According to DFT (r2SCAN), Sc4ZrAl [Cmmm, #65] has a resistivity times mean free path along worst axis of 26.8 ×10⁻¹⁶ Ω m².
According to DFT (r2SCAN), Ba2AuGa7 [P-4m2] has a resistivity times mean free path along worst axis of 42.1 ×10⁻¹⁶ Ω m².
At the DFT (r2SCAN) level, Zr3Rh4Ge4 [Immm, #71] shows a resistivity times mean free path along worst axis of 29.0 ×10⁻¹⁶ Ω m².
At the DFT (r2SCAN) level, Zr4C2BiAs [P-6m2, #187] shows a resistivity times mean free path along worst axis of 73.6 ×10⁻¹⁶ Ω m².
According to DFT (r2SCAN), CaMg3Ga2 [C2/m, #12] has a resistivity times mean free path along worst axis of 27.6 ×10⁻¹⁶ Ω m².
According to DFT (r2SCAN), Hf4MnRu3 [P4/mmm] has a resistivity times mean free path along worst axis of 21.3 ×10⁻¹⁶ Ω m² and a spin polarisation of current of -1 %.
At the r2SCAN+rVV10 level, Sr3La3ScSe8 [R-3m, #166] shows a resistivity times mean free path along worst axis of 35.4 ×10⁻¹⁶ Ω m².
According to DFT (r2SCAN), Ba4Sr3 [I4/mmm] has a resistivity times mean free path along worst axis of 78.5 ×10⁻¹⁶ Ω m² and a spin polarisation of current of 30 %.
At the DFT (r2SCAN) level, SrCuSn [Imm2, #44] shows a resistivity times mean free path along worst axis of 74.7 ×10⁻¹⁶ Ω m².
At the DFT (r2SCAN) level, Mg4In7Sn [P-1, #2] shows a resistivity times mean free path along worst axis of 13.1 ×10⁻¹⁶ Ω m².
According to DFT (r2SCAN), LaMg14Ni [Amm2, #38] has a resistivity times mean free path along worst axis of 29.5 ×10⁻¹⁶ Ω m².
According to r2SCAN+rVV10, La4Ir2Te [R-3m] has a resistivity times mean free path along worst axis of 104 ×10⁻¹⁶ Ω m².
According to DFT (r2SCAN), TiCoRhCu [Pmmm] has a resistivity times mean free path along worst axis of 32.0 ×10⁻¹⁶ Ω m² and a spin polarisation of current of -50 %.
According to DFT (r2SCAN), MgZr2Au2 [P4/mbm, #127] has a resistivity times mean free path along worst axis of 25.7 ×10⁻¹⁶ Ω m².
At the DFT (r2SCAN) level, CaLaNi2Sb2 [P63/mmc] shows a resistivity times mean free path along worst axis of 72.8 ×10⁻¹⁶ Ω m².
At the DFT (r2SCAN) level, BaIrSnGe [P4/nmm, #129] shows a resistivity times mean free path along worst axis of 97.4 ×10⁻¹⁶ Ω m².
At the DFT (r2SCAN) level, LaIr2Zn9 [I41/amd, #141] shows a resistivity times mean free path along worst axis of 20.6 ×10⁻¹⁶ Ω m².
According to DFT (r2SCAN), YSc2Al2 [Cmcm, #63] has a resistivity times mean free path along worst axis of 46.8 ×10⁻¹⁶ Ω m².
According to DFT (r2SCAN), Ni2AuGa2 [P4/mbm] has a resistivity times mean free path along worst axis of 17.0 ×10⁻¹⁶ Ω m².
At the DFT (r2SCAN) level, Rh3Pt8Cu2 [P-1, #2] shows a resistivity times mean free path along worst axis of 11.4 ×10⁻¹⁶ Ω m².
According to DFT (r2SCAN), YPd2Ag3 [P6/mmm, #191] has a resistivity times mean free path along worst axis of 18.4 ×10⁻¹⁶ Ω m².
At the DFT (r2SCAN) level, Y3Cu4Ag2 [C2/m, #12] shows a resistivity times mean free path along worst axis of 20.1 ×10⁻¹⁶ Ω m².
At the r2SCAN+U level, manganese chromate [P2/c, #13] shows a resistivity times mean free path along worst axis of 479 ×10⁻¹⁶ Ω m² and a spin polarisation of current of 100 %.
According to DFT (r2SCAN), HfNbMo2 [P4/mmm, #123] has a resistivity times mean free path along worst axis of 6.14 ×10⁻¹⁶ Ω m².
According to DFT (r2SCAN), Sc4MgRh5 [P4/mmm, #123] has a resistivity times mean free path along worst axis of 20.7 ×10⁻¹⁶ Ω m².
According to DFT (r2SCAN), Gd2CuGa3 [P3m1, #156] has a resistivity times mean free path along worst axis of 139 ×10⁻¹⁶ Ω m².
According to DFT (r2SCAN), Y2Fe17C2 [C2/m, #12] has a resistivity times mean free path along worst axis of 30.1 ×10⁻¹⁶ Ω m² and a spin polarisation of current of 66 %.
At the DFT (r2SCAN) level, CaLaPd5Sb2 [P4/mmm, #123] shows a resistivity times mean free path along worst axis of 27.9 ×10⁻¹⁶ Ω m².
At the DFT (r2SCAN) level, Mg4PdAg2In [R-3m] shows a resistivity times mean free path along worst axis of 12.2 ×10⁻¹⁶ Ω m².
According to DFT (r2SCAN), YSc4Rh2 [P21/m, #11] has a resistivity times mean free path along worst axis of 29.2 ×10⁻¹⁶ Ω m² and a spin polarisation of current of 5 %.
According to DFT (r2SCAN), Sc5Au4Sn [P4/mmm, #123] has a resistivity times mean free path along worst axis of 22.4 ×10⁻¹⁶ Ω m² and a spin polarisation of current of -11 %.
According to r2SCAN+rVV10, MnTeSe4 [P2/m] has a resistivity times mean free path along worst axis of 70.0 ×10⁻¹⁶ Ω m² and a spin polarisation of current of 84 %.